DFT results

With r2SCAN+rVV10, we obtain for barium bismuth aluminum sulfide (Ba2BiAlS5) in Cmc21, No. 36 a calculated minimum direct band gap with spin-orbit coupling of 2.08 eV.
Calculations on HfNbCAs in P-6m2, No. 187 with r²SCAN yield an ωp of 2.20 eV, a Fermi-surface rms average of vF of 3.71 ×10⁵ m/s, a bulk resistivity × electron mean free path of 45.5 ×10⁻¹⁶ Ω m², a lowest plasma frequency ωp of 2.05 eV, an ωp,max of 2.27 eV and a figure of merit ρλ along the optimal transport axis of 42.0 ×10⁻¹⁶ Ω m².
Calculations on the Sc-Ni-Al compound ScNi2Al2 in P4/nmm, No. 129 with r²SCAN yield an electric field gradient (EFG) Vzz at scandium nuclei of 2.46 ×10²¹ V/m², an EFG asymmetry parameter η at the Sc site of 0.00, an abs(CQ) for Sc of 13.1 MHz and a highest-frequency Sc NQR line of 2.81 MHz.
Calculations on Zr5Si2P2 in Cmce, No. 64 with r²SCAN yield an average Bader charge of Zr of 1.39 e, an average Bader charge of Si of -1.65 e and an average Bader charge of P of -1.83 e.